DFT results

Compound  Space group  System  Functional  Result
CaScCuS2Te  Cmcm  Br substituting for Te, 1 in 6  r2SCAN meta-GGA  lattice constant a 3.810 Å; lattice constant b 13.53 Å; lattice constant c 10.51 Å; mean distance from the doped site to its 2 nearest neighbours 2.700 Å; change in volume per atom -0.228 %
monoclinic monocalcium aluminate  P21/m, no. 11  Pt-for-Al substitution (PtAl) (site 2 of 2), doped with 12.5% platinum  CAM-B3LYP  calculated gap between filled and empty levels 5.848 eV; net spin moment of the cell 1 μB; largest spin moment on one atom 0.638 μB
monoclinic Mg3InLa2PtLi  Cm, no. 8  -  MACE-MPA-0 (machine-learned potential)  energy of formation -0.43 eV per atom
GdCo2B2C  I4/mmm  (100) surface, 5.3 Å film  DFT (PBEsol)  work function 4.19 eV